[r²SCAN+rVV10] Al₃CoNi₃ (100) in Imm2, 4.0 Å thin film: magnetic moment = 0.37 μB per atom
[r2SCAN] InY₂Zn (110) in P4/mmm, 12.7 Å thin film: density of states within about 0.2 eV of the Fermi level = 0.902 states/eV per atom
[LDA] NbCr in Pm-3m, (110) surface, 4.3 Å film: magnetic moment = 0.67 μB per atom
[optB88-vdW] HfMg₃N₆Ti₂ (010) in C2/m, 9.2 Å thin film (remark: doubtful: it includes the strain energy of another functional's geometry): surface energy = 2.62 J/m²
[PBEsol] B₆Nb₂Y (10-10) in P6/mmm, 9.4 Å thin film: surface energy = 3.97 J/m²
[MACE-MPA-0+D3(BJ) (machine-learned potential)] AgCsS₂Zn in Cmme: volume = 26.2 Å³ per atom
[LDA] AlIr₂Zn (110) in Fm-3m, 8.5 Å thin film (remark: doubtful: it includes the strain energy of another functional's geometry): surface energy = 2.50 J/m²
[r2SCAN] SrCa3Pd4 in P4/mmm: volume = 22.6 Å³ per atom